Q: What does r²SCAN+U give for TiTaO4 in I41md?
A: The a-axis CTE at 300 K is 2.1 ppm/°C, the thermal expansion coefficient along the b axis at 300 K is 2.1 ppm/°C and the α_c(300 K) is 5.9 ppm/°C.